{"compound": "ZrP2", "space_group": "Pnma, no. 62", "method": "r²SCAN", "elastic modulus c44 [GPa]": 54.2, "elastic modulus c55 [GPa]": 93.1, "elastic modulus c66 [GPa]": 109}
{"compound": "SrCu2", "space_group": "P6/mmm, no. 191", "method": "r²SCAN", "interband contribution to ε2 at 3 eV": 7.7, "interband contribution to ε2 at 5 eV": 2.9}
{"compound": "Y2Mn2Ni15", "space_group": "R-3m, no. 166", "method": "r²SCAN+SOC", "MAE per unit volume [MJ/m³]": 0.43, "E_MAE [meV per magnetic atom]": 0.038, "magnetocrystalline anisotropy field μ₀H_A [T]": 1.5, "magnetic hardness parameter √(K/(μ₀M_s²))": 1.01, "theoretical (BH)_max [kJ/m³]": 105, "spin-only magnetisation [T]": 0.73}
{"compound": "Cs2KLaCl6", "space_group": "P21/c", "method": "r²SCAN+rVV10", "effective mass of holes in the b direction [mₑ]": 14, "effective hole mass along a direction tilted 15° from the normal to the a–b plane [mₑ]": 31, "valence-band hole effective mass at an angle of 15° to a [mₑ]": 36}
{"compound": "ZrNbB4", "space_group": "Immm, no. 71", "method": "r²SCAN", "spectral reflectance R(λ) at 450 nm [%]": 43, "spectral reflectance R(λ) at 550 nm [%]": 51, "spectral reflectance R(λ) at 633 nm [%]": 58, "spectral reflectance R(λ) at 650 nm [%]": 59}
{"compound": "LiPb2PdO6", "space_group": "P2_1/c, no. 14", "method": "r²SCAN", "zz component of the Li electric-field-gradient tensor in its principal axis system [×10²¹ V/m²]": 0.13, "asymmetry parameter η of the Li EFG tensor": 0.26, "modulus of the lithium nuclear quadrupole coupling e²Qq/h [MHz]": 0.122, "highest NQR transition frequency for Li [MHz]": 0.062, "zz component of the Pb electric-field-gradient tensor in its principal axis system [×10²¹ V/m²]": 17.7, "asymmetry parameter η of the Pb EFG tensor": 0.80}
{"compound": "CsTlNpF6", "space_group": "P312, no. 149", "method": "r²SCAN+U", "site-projected magnetic moment of Np [μB]": 2.58}
{"compound": "La3Fe2Si4", "space_group": "C2/m, no. 12", "method": "r²SCAN", "shear modulus G [GPa]": 45.7, "elastic modulus (E) [GPa]": 114, "lateral contraction ratio ν": 0.25, "density [g/cm^3]": 5.59, "bulk modulus [GPa]": 76.5, "universal anisotropy factor AU": 0.42}